trigonal ZnGeSe2 [P3m1, trigonal]; r2SCAN+rVV10; D_calc 5.31 g/cm3; energy relative to competing phases 82 meV atom⁻¹; energy of cohesion 3.24 eV atom⁻¹
rhombohedral Li2CrO4 [R-3, rhombohedral]; r²SCAN; D_calc 2.48 g/cm3; energy relative to competing phases -101 meV atom⁻¹; energy of cohesion 4.71 eV atom⁻¹ [experiment: density 2.426 g/cm³ (phenacite structure)]
orthorhombic AgScS2 [Pbcn, orthorhombic]; r2SCAN+rVV10; D_calc 4.80 g/cm3; energy of cohesion 4.75 eV atom⁻¹
orthorhombic ZnGa3Sb3Te [Pmm2, orthorhombic]; r²SCAN; D_calc 5.52 g/cm3; energy relative to competing phases 29 meV atom⁻¹; energy of cohesion 2.78 eV atom⁻¹
tetragonal CaBrCl [P4/nmm, tetragonal]; r²SCAN; D_calc 3.34 g/cm3; energy relative to competing phases 83 meV atom⁻¹; energy of cohesion 4.01 eV atom⁻¹
Ti2RhH2 [I4/mmm]; r²SCAN; D_calc 6.57 g/cm3; energy of cohesion 4.52 eV atom⁻¹; density of states at the Fermi energy 0.584 per eV per atom
orthorhombic Nd2TiO2Se3 [Cmcm, orthorhombic]; r²SCAN; D_calc 5.91 g/cm3
cubic KCu3Se3 [Pm-3n, cubic]; r²SCAN; D_calc 5.01 g/cm3; energy relative to competing phases 12 meV atom⁻¹; energy of cohesion 3.38 eV atom⁻¹; density of states at the Fermi energy 0.65 per eV per atom
L12 Mg3In [Pm-3m, cubic]; r²SCAN; D_calc 3.51 g/cm3; energy relative to competing phases -7 meV atom⁻¹; energy of cohesion 1.99 eV atom⁻¹; density of states at the Fermi energy 0.37 per eV per atom
tetragonal NiTe [P4/nmm, tetragonal]; r2SCAN+rVV10; D_calc 7.45 g/cm3; energy relative to competing phases 39 meV atom⁻¹; energy of cohesion 3.88 eV atom⁻¹; density of states at the Fermi energy 0.57 per eV per atom [experiment: NiTe (NiAs type, P63/mmc): density 8.5 g/cm³ (X-ray density, X-ray powder diffraction); NiTe (P63/mmc): cohesive energy 660 kJ/mol (heats of formation)]
LiSnBr3 [P63]; r2SCAN+rVV10; D_calc 4.21 g/cm3; energy relative to competing phases 42 meV atom⁻¹; energy of cohesion 3.06 eV atom⁻¹
NbNi4 [I4/m]; GGA-PBE; D_calc 8.97 g/cm3; energy relative to competing phases 36 meV atom⁻¹; energy of cohesion 5.42 eV atom⁻¹; density of states at the Fermi energy 1.24 per eV per atom
hexagonal ThO(CO3) [P-6m2, hexagonal]; r2SCAN+rVV10; D_calc 5.21 g/cm3; energy of cohesion 7.00 eV atom⁻¹
tetragonal SrCdBi2 [I4/mmm, tetragonal]; GGA-PBE; D_calc 8.02 g/cm3; energy relative to competing phases -14 meV atom⁻¹; energy of cohesion 2.34 eV atom⁻¹; density of states at the Fermi energy 0.28 per eV per atom [experiment: density 8.35 g/cm³ (SrZnBi2 type, single crystal, X-ray density, X-ray diffraction)]
cubic ThTc3C [Pm-3m, cubic]; r²SCAN; D_calc 11.67 g/cm3; energy of cohesion 6.52 eV atom⁻¹; density of states at the Fermi energy 0.849 per eV per atom
tetragonal Ta4FeP [P4/mcc, tetragonal]; r²SCAN; D_calc 14.37 g/cm3; energy of cohesion 7.02 eV atom⁻¹; density of states at the Fermi energy 0.47 per eV per atom [experiment: density 14.45 g/cm³ (Nb4CoSi type, X-ray density, X-ray diffraction)]
cubic Mg2CoH6 [Fm-3m, cubic]; GGA-PBE; D_calc 2.90 g/cm3; energy relative to competing phases 30 meV atom⁻¹; energy of cohesion 2.61 eV atom⁻¹; density of states at the Fermi energy 0.25 per eV per atom
CsBi2F7 [R-3m]; r²SCAN; D_calc 6.14 g/cm3; energy relative to competing phases 59 meV atom⁻¹; energy of cohesion 3.80 eV atom⁻¹
tetragonal Li2SbO(PO4) [P4/ncc, tetragonal]; r²SCAN; D_calc 3.56 g/cm3; energy relative to competing phases 143 meV atom⁻¹; energy of cohesion 4.69 eV atom⁻¹
Na2Ge3P3 [C2/m]; r²SCAN; D_calc 3.28 g/cm3; energy relative to competing phases -21 meV atom⁻¹; energy of cohesion 3.32 eV atom⁻¹
hexagonal NbO2 [P6_3/mmc, hexagonal]; r²SCAN; D_calc 5.44 g/cm3; energy relative to competing phases 360 meV atom⁻¹; energy of cohesion 6.47 eV atom⁻¹; density of states at the Fermi energy 0.45 per eV per atom [experiment: NbO2 (I41/a): density 5.9 g/cm³ (single crystal, 293 K); NbO2 (tetragonal, I41/a): cohesive energy 6.9272 eV per atom (0 K)]
trigonal CuZnS2 [P-3m1, trigonal]; r2SCAN+rVV10; D_calc 4.47 g/cm3; energy relative to competing phases 186 meV atom⁻¹; energy of cohesion 3.44 eV atom⁻¹; density of states at the Fermi energy 0.13 per eV per atom
trigonal ZrW2O8 [P-3m1, trigonal]; r²SCAN; D_calc 5.29 g/cm3; energy relative to competing phases 52 meV atom⁻¹; energy of cohesion 6.68 eV atom⁻¹ [experiment: ZrW2O8 (P213): density 5.08 g/cm³]
trigonal CaMg4B [P-3m1, trigonal]; GGA-PBEsol; D_calc 1.95 g/cm3; density of states at the Fermi energy 0.41 per eV per atom
hexagonal YbHF [P-62m, hexagonal]; r²SCAN; D_calc 9.19 g/cm3; energy relative to competing phases 50 meV atom⁻¹; energy of cohesion 4.07 eV atom⁻¹
tetragonal NaCu2NbS4 [P-42m, tetragonal]; r2SCAN+rVV10; D_calc 3.25 g/cm3; energy relative to competing phases 35 meV atom⁻¹; energy of cohesion 4.42 eV atom⁻¹
Au2O3 [Fdd2]; r²SCAN; D_calc 11.08 g/cm3; energy relative to competing phases -46 meV atom⁻¹; energy of cohesion 3.22 eV atom⁻¹ [experiment: density 10.61 g/cm³]
PdBr2 [Pnnm]; r²SCAN; D_calc 4.97 g/cm3; energy relative to competing phases 24 meV atom⁻¹; energy of cohesion 2.66 eV atom⁻¹ [experiment: PdBr2 (P21/c): cohesive energy 2.47 eV per atom (heats of formation); PdBr2 (amorphous): density 5.173 g/cm³ (288 K)]
monoclinic PaSe [C2/m, monoclinic]; r²SCAN; D_calc 10.56 g/cm3; energy relative to competing phases -28 meV atom⁻¹; energy of cohesion 5.81 eV atom⁻¹; density of states at the Fermi energy 0.92 per eV per atom
cubic ZnS2 [Pa-3, cubic]; r2SCAN+rVV10; D_calc 4.14 g/cm3; energy relative to competing phases 112 meV atom⁻¹; energy of cohesion 3.15 eV atom⁻¹
tetragonal ZnSi3As2 [I-4m2, tetragonal]; r2SCAN+D4; D_calc 3.98 g/cm3
Cs13S2 [R-3]; r²SCAN; D_calc 2.20 g/cm3; energy of cohesion 1.43 eV atom⁻¹